DFT (PBEsol) run on A15 Mo3Ga [Pm-3n], on the lattice of Mo3Al finished: total EPC strength λ = 0.425, conduction-electron mean free path at 300 K = 5.717 nm
DFT (PBEsol) run on L12 Zr3Al finished: total EPC strength λ = 0.401, conduction-electron mean free path at 300 K = 4.871 nm
r2SCAN meta-GGA run on B2 CaCd finished: total EPC strength λ = 0.353, conduction-electron mean free path at 300 K = 10.05 nm
r2SCAN meta-GGA run on hcp Y [P63/mmc], +0.75% biaxial strain in the (11-20) plane finished: total EPC strength λ = 0.715, conduction-electron mean free path at 300 K = 1.927 nm [measured: unstrained Y (α, P63/mmc): electron–phonon coupling constant = 0.3]
DFT (PBEsol) run on Be [P6_3/mmc], +1.5% biaxial strain in the (10-10) plane finished: total EPC strength λ = 0.173, conduction-electron mean free path at 300 K = 56.82 nm [measured: unstrained Be (P63/mmc): electron–phonon coupling constant = 0.24 (crystalline state)]
r2SCAN meta-GGA run on RhMg [Pm-3m], on the lattice of RhAl finished: total EPC strength λ = 0.158, conduction-electron mean free path at 300 K = 24.38 nm
r2SCAN meta-GGA run on Ag finished: total EPC strength λ = 0.140, conduction-electron mean free path at 300 K = 49.40 nm [measured: electron–phonon coupling constant = 0.1 (empirical, from tunnelling, Tc and specific heat)]
DFT (PBEsol) run on Pd finished: total EPC strength λ = 0.343, conduction-electron mean free path at 300 K = 7.596 nm